DFT results

Within DD-RSH-CAM, CsCrP2S7 in C2 is found to have a calculated maximum gap around the Fermi energy of 3.779 eV, a calculated highest occupied to lowest unoccupied eigenvalue gap of 3.779 eV and a maximum local spin moment of 3.022 Bohr magnetons. Within HSE, KZnP in P63/mmc is found to have a calculated maximum gap around the Fermi energy of 1.633 eV and a calculated highest occupied to lowest unoccupied eigenvalue gap of 1.633 eV. Within HSE, a neutral Ga-on-P antisite (site 3 of 3) in Ga8P6AsSb in Amm2 (32-atom cell) (remark: doubtful) is found to have a calculated maximum gap around the Fermi energy of 0.269 eV. Neutral Hf on the Ti site (Hf_Ti) (site 2 of 2) in HfTi2GeO8 in Pm (24-atom supercell) was studied in GW (G₀W₀@r2SCAN), where its calculated maximum gap around the Fermi energy equals 5.778 eV and its calculated highest occupied to lowest unoccupied eigenvalue gap equals 5.778 eV. Zn6S3Se2Te in P3m1 was studied in B1WC, where its calculated maximum gap around the Fermi energy equals 1.149 eV and its calculated highest occupied to lowest unoccupied eigenvalue gap equals 1.149 eV. Neutral Li on the Zn site (Li_Zn) in Li4ZnN2 in R-3m (28-atom supercell) was studied in HSE (remark: doubtful: the moment doesn't fit the electron count, so bands are partly filled on this k-mesh), where its calculated maximum gap around the Fermi energy equals 1.804 eV, its calculated highest occupied to lowest unoccupied eigenvalue gap equals 0.000 eV, its total magnetic moment per cell equals 0.750 Bohr magnetons and its maximum local spin moment equals 0.187 Bohr magnetons. Within HSE, C substituting for N (site 2 of 6) in ScAl2N3 in Cm (16.7% C) (remark: doubtful) is found to have a calculated maximum gap around the Fermi energy of 1.952 eV, a total magnetic moment per cell of 0.500 Bohr magnetons and a maximum local spin moment of 0.200 Bohr magnetons. Within DD-r2SCANH, Li2HgBr4 in P-42m is found to have a calculated maximum gap around the Fermi energy of 4.623 eV and a calculated highest occupied to lowest unoccupied eigenvalue gap of 4.623 eV.